Simulation summary

crystal & space group & case & theory & result & measured \\
\hline
manganese monoxide & R$\bar{3}$m & - & DFT-r2SCAN & lattice parameter along the a axis 3.152 angstrom; cell length c 7.499 angstrom & a = 4.45 Å (NaCl type, rhombohedrally distorted) \\
GaInPSb & Pmm2 & - & DFT-PBE & lattice parameter along the a axis 4.253 angstrom; b-axis lattice constant 4.316 angstrom; cell length c 6.124 angstrom & - \\
HfZrS2Te2 & - & As substituting for S (next to 2 Hf and 1 Zr) in a sheet, 1 in 12 & DFT-PBE & lattice parameter along the a axis 3.814 angstrom; b-axis lattice constant 6.605 angstrom; height difference Δz between the highest and lowest atoms 3.478 angstrom; mean distance between the dopant and its 3 nearest neighbours 2.623 angstrom; areal strain based on area per atom 0.946 % & - \\
BrCl$_5$Li$_6$ & P2/m & - & DFT-PBEsol & lattice parameter along the a axis 6.293 angstrom; b-axis lattice constant 3.633 angstrom; cell length c 8.892 angstrom & - \\
niobium mononitride & - & (10-10) film, thickness ≈ 8 Å & DFT-PBE & lattice parameter along the a axis 2.983 angstrom; b-axis lattice constant 5.564 angstrom; mean nearest-neighbour distance 2.156 angstrom; height difference Δz between the highest and lowest atoms 6.448 angstrom & - \\
MoNTi & I$\bar{4}$m2 & $\mathrm{C_{N}}$ (next to 2 Mo and 4 Ti), 25% C doping, +0.8% biaxial strain in the (001) plane & DFT-PBE & lattice parameter along the a axis 4.280 angstrom; cell length c 8.135 angstrom; mean distance between the dopant and its 6 nearest neighbours 2.108 angstrom; ΔV$_{atom}$/V$_{atom}$ 2.300 % & - \\
AlInNSb & P3m1 & - & DFT-PBEsol & lattice parameter along the a axis 3.876 angstrom; cell length c 6.567 angstrom & - \\
CuInSTe & R3m & $\mathrm{Cd_{Cu}}$, 1/7 substitution & DFT-r2SCAN & lattice parameter along the a axis 4.270 angstrom; cell length c 20.32 angstrom; mean distance between the dopant and its 4 nearest neighbours 2.736 angstrom; ΔV$_{atom}$/V$_{atom}$ 3.154 % & - \\